When splitting of CH3CH* into co-products CH3* and CH* on the (10-11) face of ruthenium is calculated with RPBE//rev-vdW-DF2 (remark: not checked against measurements), the reaction energy (each species adsorbed separately) is -0.65 eV.
We ran r2SCAN+rVV10//rev-vdW-DF2 on SiH2CH3(a) → SiHCH3(a) + H(a) on the Si-terminated (111) face of CoSi2 (remark: not checked against measurements) and found that its reaction energy (each species adsorbed separately) is -0.60 eV.
We ran rev-vdW-DF2//r2SCAN+rVV10 on the reaction [C2H6N]* + Mo(PhEt)2 → [C2H6N]Mo(PhEt)* + PhEt (Mo(PhEt)2 = bis(ethylbenzene)molybdenum) at a full inhibitor layer of bis(dimethylamino)dimethylsilane (bound by SiMe2(NMe2)2 → SiC4H12N* + C2H6N*; 1.1 per nm²), less one molecule per cell, on bare TiN(100) (1.78 nm² cell) (remark: not checked against measurements; a structure isn't fully relaxed) and found that its reaction energy (from the separated reactants to the adsorbed products) is -1.23 eV.
We ran optB88-vdW//r2SCAN+rVV10 on the reaction Si-H* + BCl3 → Si-BCl2* + HCl on H-passivated Si(110) with a single H bonded to every outermost Si atom (1.25 nm² cell) (remark: not checked against measurements) and found that its reaction energy (from the separated reactants to the adsorbed products) is 0.55 eV, its reaction energy (from the separated reactants to the separated products) is 0.75 eV and its desorption energy of the gaseous product is 0.20 eV.
When the reaction O-H* + SiH(NMe2)3 → O-SiH(NMe2)2* + HNMe2 (SiH(NMe2)3 = tris(dimethylamino)silane) on methylated amorphous SiO2 with 2.8 Si-CH3/nm² and 1.4 OH/nm² (model of SiOCH) (1.45 nm² cell) is calculated with rev-vdW-DF2//r2SCAN+rVV10 (remark: not checked against measurements; one patch of a glass that a learned potential made; the slab may have a lower form), the reaction energy (from the separated reactants to the separated products) is -0.94 eV.
We ran RPBE//rev-vdW-DF2 on the dissociation of adsorbed AlHI into adsorbed AlH and I on Mo(110) (remark: this method puts whole depositions too far uphill; an adsorbate has partly split) and found that its reaction energy (each species adsorbed separately) is -0.35 eV.
When the ligand dissociation step on Ir(211) (BH2OC(CF3)(CHC(CF3)(O))* → hfac* + BH2*) (hfac: hexafluoroacetylacetonate) is calculated with RPBE//rev-vdW-DF2 (remark: not checked against measurements; a bond is so stretched that an adsorbate may be little more than its pieces), the reaction energy (each species adsorbed separately) is -0.25 eV.
When the ligand transfer F* + BCl3 → Cl* + BFCl2, which hands Cl to a top Al atom (originally bonded to 3 O and 3 F; already with 1 Cl in place of as many F) on (0001) surface of fluorinated α-Al2O3, 15.3 F atoms/nm² (1.37 nm² cell) is calculated with r2SCAN+rVV10 (remark: not checked against measurements; a surface atom is also pulled from its site), the reaction energy (from the separated reactants to the adsorbed products, before desorption) is 1.80 eV.